First-principles data

r2SCAN gives K₂UTcO₆ [Fm3̄m, No. 225] a magnetization M of 0.00 μB/atom.